{"compound": "a single Cu adatom on Ge(100)-(2×1), with one H on each dimer atom", "method": "r2SCAN+rVV10", "remark": "this method missed its lab check on metal adatoms; the adatom is metastable, as it's lower once it enters or rearranges the surface", "ΔE_ads from the free atom (negative = exothermic) [eV]": -2.014}
{"compound": "Nb monomer on Al(100)", "method": "RPBE", "remark": "the same calculation in r2SCAN+rVV10 missed its lab check on metal adatoms; the adatom is metastable, as it's lower once it enters or rearranges the surface; functionals disagree on its spin", "ΔE_ads from the free atom (negative = exothermic) [eV]": -4.462}
{"compound": "single Cr adatom on one-layer MoSe₂", "method": "GGA-PBEsol", "remark": "the same calculation in r2SCAN+rVV10 missed its lab check on metal adatoms; a closer site of lower spin may have been missed", "ΔE_ads from the free atom (negative = exothermic) [eV]": -1.290}
{"compound": "a single Ag adatom on monolayer MoS2 under 1.5% of biaxial tension", "method": "HSE06+D3(BJ)//r2SCAN+rVV10", "remark": "the same calculation in r2SCAN+rVV10 missed its lab check on metal adatoms", "ΔE_ads from the free atom (negative = exothermic) [eV]": -0.874}
{"compound": "a single Pb adatom on Ru(10-10)", "method": "RPBE", "remark": "the same calculation in r2SCAN+rVV10 missed its lab check on metal adatoms; the program warned about an electronic state; the slab's magnetism may be an artefact", "ΔE_ads from the free atom (negative = exothermic) [eV]": -4.071}
{"compound": "a single Au adatom on Cu(110) under 1.5% of biaxial compression", "method": "GGA-PBEsol", "remark": "the same calculation in r2SCAN+rVV10 missed its lab check on metal adatoms", "ΔE_ads from the free atom (negative = exothermic) [eV]": -3.880}
{"compound": "Fe monomer on Pd(111)", "method": "GGA-PBEsol", "remark": "the same calculation in r2SCAN+rVV10 missed its lab check on metal adatoms", "ΔE_ads from the free atom (negative = exothermic) [eV]": -4.646}
{"compound": "Pb monomer on Ta(110)", "method": "RPBE", "remark": "the same calculation in r2SCAN+rVV10 missed its lab check on metal adatoms", "ΔE_ads from the free atom (negative = exothermic) [eV]": -3.366}